Simulation summary

We ran rev-vdW-DF2 on CH4 adsorbed on Rh(111) precovered with 6.0 CH3 per nm² (1.01 nm² cell) (remark: the search may have missed a lower arrangement of the layer) and found that its C-H bond length within the adsorbate is 1.10 Å.
When the C2H4 adsorbate on the NiAl(110) slab with mixed Al–Ni termination and a pre-existing adlayer of 6.4 Al(CH3) units per nm² (lateral cell area: 0.94 nm²) is calculated with rev-vdW-DF2, the C-H bond length within the adsorbate is 1.09 Å and the C-C bond length within the adsorbate is 1.33 Å.
We ran rev-vdW-DF2 on CH4* on Si-terminated C54-TiSi2(111) and found that its C-H bond length within the adsorbate is 1.10 Å.
We ran rev-vdW-DF2 on SiF3CH3 adsorbate on TaSi2(10-12), Si-terminated and found that its C-H bond length within the adsorbate is 1.10 Å, its C-Si bond length within the adsorbate is 1.83 Å and its longest Si-F bond length within the adsorbate is 1.60 Å.
When CH4 adsorbate on Al-terminated γ-TiAl (110) is calculated with rev-vdW-DF2, the C-H bond length within the adsorbate is 1.10 Å.
We ran rev-vdW-DF2 on Ru(CH3CH(CH2)CH3)Cl3/RuAl(100) (Al-terminated) and found that its C-H bond length within the adsorbate is 1.17 Å and its longest Ru-Cl bond length within the adsorbate is 2.54 Å.